First-principles data

Task: estimate the DFT-LDA result for tetragonal FeS in #129 (+2% uniaxial strain along [100]).
Answer: average DOS within approximately ±0.2 eV of the Fermi level 0.530 states/eV per atom, mean Fermi velocity ⟨v_F⟩ 3.110 10⁵ m/s, strain energy per atom 1.597 meV atom⁻¹ and σ_uniaxial (tensile > 0) 1.779 GPa